Calculated properties

Q: What does DFT-PBEsol give for the (100) surface plane of AuAg4Al (Cmmm, #65) (d_slab = 7.8 Å)?
A: The surface energy is 1.21 J/m2.

Q: What does DFT (LDA) give for the (10-11) surface plane of ScCr6Ge6 (P6/mmm, #191) (d_slab = 3.8 Å) (remark: doubtful: it includes the strain energy of another functional's geometry)?
A: The surface energy is 1.72 J/m2.

Q: What does DFT-PBEsol give for the (11-20) surface plane of Sc4Au2CuGa (R-3m, #166) (d_slab = 4.7 Å)?
A: The surface energy is 1.30 J/m2.

Task: estimate the DFT-PBEsol result for the (100) surface plane of Pd3Ag4 (Immm, #71) (d_slab = 7.0 Å).
Answer: surface energy 1.51 J/m2

Q: What does DFT-PBEsol give for the (001) surface plane of Sc5Bi4Se (I4/mmm, #139) (d_slab = 14.6 Å)?
A: The surface energy is 0.59 J/m2.

Task: estimate the SevenNet-0 (machine-learned potential) result for the (10-10) surface plane of VCu2 (P6/mmm, #191) (d_slab = 17.9 Å).
Answer: surface energy 1.82 J/m2

Q: What does HISS give for the (100) surface of HfCoSi (P4/nmm) (7.4 Å film) (remark: doubtful: it includes the strain energy of another functional's geometry)?
A: The surface energy is 2.82 J/m2.

Task: estimate the DFT-PBEsol result for the (010) surface of Y3Si (Pnma) (9.0 Å film).
Answer: surface energy 1.20 J/m2

Task: estimate the DFT (r2SCAN) result for the (10-10) surface plane of Sr2Mg6Zn3 (P-62m, #189) (d_slab = 14.7 Å).
Answer: surface energy 0.68 J/m2

Q: What does DFT-PBEsol give for the (100) surface plane of CsSnSe3 (P-1, #2) (d_slab = 5.9 Å)?
A: The surface energy is 0.15 J/m2.

Q: What does DFT (r2SCAN) give for the (100) surface plane of WCr5 (C2/m, #12) (d_slab = 8.6 Å)?
A: The surface energy is 3.72 J/m2.

Task: estimate the N12 result for the (010) surface plane of marcasite-type osmium ditelluride (d_slab = 16.0 Å).
Answer: surface energy 1.08 J/m2

Task: estimate the DFT-PBEsol result for the (110) surface plane of Ca2Nb2O7 (calcium pyroniobate) (C2/m, #12) (d_slab = 16.4 Å).
Answer: surface energy 0.75 J/m2

Task: estimate the DFT-PBEsol result for the (10-10) surface of WCr2 (P63/mmc) (4.1 Å film).
Answer: surface energy 3.69 J/m2

Q: What does PET-OMat-S+D3(BJ) (machine-learned potential) give for the (110) surface of BeCdO2 (I-42d) (9.8 Å film)?
A: The surface energy is 1.25 J/m2.

Q: What does DFT (r2SCAN) give for the (110) surface plane of ordered La2AsTe0.5S0.5 (Imma, #74) (d_slab = 15.3 Å)?
A: The surface energy is 0.57 J/m2.

Task: estimate the HISS result for the (10-10) surface plane of Y4Ag2ZnAl (R-3m, #166) (d_slab = 5.8 Å) (remark: doubtful: it includes the strain energy of another functional's geometry).
Answer: surface energy 1.26 J/m2

Q: What does r2SCAN+SOC give for the (001) surface of TiPd4 (I4/m) (5.8 Å film)?
A: The surface energy is 1.79 J/m2.

Q: What does DFT (r2SCAN) give for the (110) surface plane of Ti2VCN2 (I4/mmm, #139) (d_slab = 8.3 Å)?
A: The surface energy is 1.50 J/m2.

Q: What does DFT-PBEsol give for the (001) surface plane of Hf2TiO6 (P4_2/mnm, #136) (d_slab = 4.7 Å)?
A: The surface energy is 2.54 J/m2.

Q: What does hybrid DFT (HSE06) give for the (100) surface plane of La4CoTe2 (I4/mmm, #139) (d_slab = 12.1 Å) (remark: doubtful: it includes the strain energy of another functional's geometry)?
A: The surface energy is 0.54 J/m2.

Task: estimate the SevenNet-l3i5 (machine-learned potential) result for the (010) surface plane of Hf2N2O (P2_1/m, #11) (d_slab = 3.4 Å).
Answer: surface energy 1.16 J/m2

Task: estimate the DFT (r2SCAN) result for the (100) surface of RhPd3 (I4/mmm) (3.9 Å film) (remark: doubtful: it includes the strain energy of another functional's geometry).
Answer: surface energy 1.88 J/m2

Task: estimate the rMS-RPBEl result for the (100) surface of Hg2ZnS3 (Cmc21) (6.0 Å film) (remark: doubtful: it includes the strain energy of another functional's geometry).
Answer: surface energy 0.07 J/m2

Task: estimate the hybrid DFT (HSE06) result for the (100) surface of Ca4Pd2N (I4/mmm) (7.0 Å film) (remark: doubtful: it includes the strain energy of another functional's geometry).
Answer: surface energy 0.63 J/m2

Q: What does r2SCAN+rVV10 give for the (010) surface plane of HfNiGe (Pnma, #62) (d_slab = 5.7 Å)?
A: The surface energy is 2.57 J/m2.

Q: What does r2SCAN+rVV10 give for the (110) surface of RuPdZnGa (F-43m) (4.2 Å film)?
A: The surface energy is 1.97 J/m2.

Q: What does DFT (LDA) give for the (100) surface plane of GaMoO4F (P4/nmm, #129) (d_slab = 13.6 Å) (remark: doubtful: it includes the strain energy of another functional's geometry)?
A: The surface energy is 0.64 J/m2.

Q: What does DFT (r2SCAN) give for the (100) surface of ScCuOS (P4/nmm) (14.4 Å film) (remark: doubtful: the cells may differ in a second way, such as a distortion that only some of them made, so their differences needn't come from the stated change)?
A: The surface energy is 0.74 J/m2.

Task: estimate the DFT (r2SCAN) result for the (100) surface plane of Co2NiAl5 (I4mm, #107) (d_slab = 7.9 Å).
Answer: surface energy 1.58 J/m2

Task: estimate the DFT (r2SCAN) result for the (110) surface plane of Y2PdGa (Fm-3m, #225) (d_slab = 12.4 Å).
Answer: surface energy 1.07 J/m2

Q: What does PET-OMat-S (machine-learned potential) give for the (110) surface plane of Cs2Pt2NiSe4 (Fmmm, #69) (d_slab = 11.3 Å)?
A: The surface energy is 0.61 J/m2.